aminated m-HfO2(001) with 3.8 bridging NH2/nm² and 3.8 bridging OH/nm², surface O atom (bonded to H and 2 Hf; donating an H bond to Br; 0.4 Å below the adsorbate-free surface's top heavy atom) beside reacted HBr (split into Br (on Hf) and H (on O)), surface coverage 0.95 nm⁻² / HSE06 ΔSCF on r²SCAN+rVV10 geometries (remark: its lab check passed, but had no case like this; the surface is metastable, as it has a lower form; other products may be lower) / O 1s binding energy (referenced to the vacuum level of the adsorbate-free surface, calibrated to one measured line) 536.12 eV / binding energy offset of the oxygen 1s photoemission peak from the substrate's own peak 1.42 eV